{"formula": "5L-MoSe2 in the AbA/BcB/AbA/CaC/AbA stacking configuration", "case": "stacking order: bottom → top, anions: uppercase", "xc": "LDA", "remark": "not checked against measurements; the LDA lacks long-range dispersion", "interlayer binding energy per unit area per interface [meV/Å^2]": 12.86}
{"formula": "a bilayer of GaSe-type Ga2SSe (S-Ga-Ga-Se from the bottom) on GaSe sliding from AbbA BaaB to AbbA CbbC stacking", "case": "sites lettered from the bottom, anions in capitals, strained to a common lattice", "xc": "LDA", "remark": "not checked against measurements; the LDA lacks long-range dispersion", "interlayer binding energy (in AbbA CbbC stacking) [meV/Å²]": 8.64}
{"formula": "a bilayer of GaSe-type Ga2SSe (S-Ga-Ga-Se from the bottom) on GaS sliding from AbbA BccB to AbbA CaaC stacking", "case": "sites lettered from the bottom, anions in capitals, strained to a common lattice", "xc": "r2SCAN+rVV10", "remark": "not checked against measurements", "interlayer binding energy (in AbbA BccB stacking) [meV/Å²]": 15.18, "sliding barrier (out of AbbA BccB stacking) [meV per unit cell]": 14.27, "sliding barrier per area (out of AbbA BccB stacking) [meV/Å²]": 1.259, "sliding barrier (out of AbbA CaaC stacking) [meV per unit cell]": 14.09}
{"formula": "5-layer WSe2 stack with AbA BcB CbC BcB CaC stacking", "case": "stacking order: bottom → top, anions: uppercase", "xc": "optB86b-vdW", "remark": "not checked against measurements; sensitive to the choice of valence shells", "interlayer binding energy per unit area per interface [meV/Å^2]": 25.13}
{"formula": "SnSSe(S-Sn-Se)/SnSe2 on sliding AbC AcB → AbC BaC, SnSSe on top and its atoms listed from the bottom", "case": "stacking written from the bottom layer up, anion sites capitalized, lattice mismatch fully accommodated by strain", "xc": "LDA", "remark": "not checked against measurements; the LDA lacks long-range dispersion", "interlayer binding energy per area in AbC BaC stacking [meV/Å^2]": 13.03}
{"formula": "4-layer stack of H-MoTe2 in AbA CaC AcA CaC stacking", "case": "stacking order: bottom → top, anions: uppercase", "xc": "rev-vdW-DF2", "remark": "not checked against measurements; sensitive to the choice of valence shells", "interlayer binding energy per unit area per interface [meV/Å^2]": 23.63}
{"formula": "bilayer of HfSSe (Se-Hf-S from the bottom) on HfSSe (S-Hf-Se from the bottom) sliding from AbC AcB to AbC BaC stacking", "case": "stacking order: bottom → top, anions: uppercase", "xc": "rev-vdW-DF2", "remark": "not checked against measurements; sensitive to the choice of valence shells", "interlayer binding energy [meV/Å^2]": 18.66, "potential energy barrier for sliding one layer over the other [meV per unit cell]": 13.49, "area-normalised energy barrier to interlayer sliding [meV/Å^2]": 1.154, "theoretical shear strength for interlayer slip [MPa]": 273}
{"formula": "bilayer of GaSe-type GaInS2 (S-In-Ga-S from the bottom) on HfSe2 sliding from AbC AccA to AbC BaaB stacking", "case": "stacking written from the bottom layer up, anion sites capitalized, lattice mismatch fully accommodated by strain", "xc": "r2SCAN+rVV10", "remark": "not checked against measurements", "interlayer binding energy (in AbC AccA stacking) [meV/Å²]": 16.39, "sliding energy barrier per cell from AbC AccA stacking [meV per unit cell]": 19.98, "sliding barrier normalized by interface area, starting from AbC AccA stacking [meV/Å^2]": 1.660, "energy barrier to sliding out of AbC BaaB stacking [meV per unit cell]": 8.08}
{"formula": "bilayer of boron phosphide on WSSe (S-W-Se from the bottom) sliding from AbA Ba to AbA Cb stacking", "case": "stacking written from the bottom layer up, anion sites capitalized, lattice mismatch fully accommodated by strain", "xc": "LDA", "remark": "not checked against measurements; the LDA lacks long-range dispersion", "interlayer binding energy (in AbA Cb stacking) [meV/Å²]": 12.99}
{"formula": "AbbA BccB → AbbA CaaC sliding transition in GaSe-type Ga2SSe bilayers with Se faces at the interface (S-Ga-Ga-Se below, Se-Ga-Ga-S above)", "case": "stacking order: bottom → top, anions: uppercase", "xc": "optB86b-vdW", "remark": "not checked against measurements; sensitive to the choice of valence shells", "interlayer binding energy [meV/Å^2]": 19.00, "potential energy barrier for sliding one layer over the other [meV per unit cell]": 13.03, "area-normalised energy barrier to interlayer sliding [meV/Å^2]": 1.108, "theoretical shear strength for interlayer slip [MPa]": 263}
{"formula": "bilayer of GaSe-type In2SSe (S-In-In-Se from the bottom) sliding from AbbA BccB to AbbA CaaC stacking", "case": "stacking order: bottom → top, anions: uppercase", "xc": "optB86b-vdW", "remark": "not checked against measurements; sensitive to the choice of valence shells", "interlayer binding energy (in AbbA BccB stacking) [meV/Å²]": 19.00, "sliding barrier (out of AbbA BccB stacking) [meV per unit cell]": 21.05, "sliding barrier per area (out of AbbA BccB stacking) [meV/Å²]": 1.562, "sliding barrier (out of AbbA CaaC stacking) [meV per unit cell]": 18.14, "peak interlayer shear stress (out of AbbA BccB stacking) [MPa]": 340}
{"formula": "bilayer of HfSSe (Se-Hf-S from the bottom) on GaSe sliding from AbbA BcA to AbbA CaB stacking", "case": "stacking written from the bottom layer up, anion sites capitalized, lattice mismatch fully accommodated by strain", "xc": "LDA", "remark": "not checked against measurements; the LDA lacks long-range dispersion", "interlayer binding energy (in AbbA BcA stacking) [meV/Å²]": 11.14}